{"compound": "C₃₄H₃₂N₂O₄", "space_group": "P1̄", "method": "r²SCAN+rVV10", "m*h (14° off [11̄0]) [m_0]": 6.8, "m*h (9° off [110]) [m_0]": 14, "hole mass 10° off the ab-plane normal [m_0]": 35}
{"compound": "Ta2V3W", "space_group": "R-3m", "method": "r2SCAN", "shear modulus [GPa]": 93.1, "modulus of elasticity [GPa]": 246, "Poisson coefficient": 0.32, "density ρ [g/cm^3]": 12.5, "bulk modulus of elasticity [GPa]": 230, "universal anisotropy index A^U": 0.03}
{"compound": "Ag₃MnCr₂Se₆", "space_group": "C2/m", "method": "r2SCAN", "abs(CQ) for Cr [MHz]": 1.48, "position of the highest-frequency peak in the chromium NQR spectrum [MHz]": 0.820}
{"compound": "La₅Cu₆", "space_group": "Cmmm", "method": "r2SCAN", "shear modulus [GPa]": 11.2, "modulus of elasticity [GPa]": 31.3, "Poisson coefficient": 0.40, "density ρ [g/cm^3]": 6.79, "bulk modulus of elasticity [GPa]": 49.7, "universal anisotropy index A^U": 0.79}